First-principles data

| crystal | symmetry | system | functional | substitution energy [eV] |
|---|---|---|---|---|
| Cd$_2$Sn$_2$AsSb$_3$ | C2 | Ag substitutional on Cd (Ag$_{Cd}$), 1 in 8 | PET-OMat-S (machine-learned potential) | 0.57 |
| La$_2$Pd$_4$As$_3$P | P$\bar{4}$m2 | Au substitutional on Pd (Au$_{Pd}$) (site 1 of 3), 1 in 16 | HSE | 1.01 |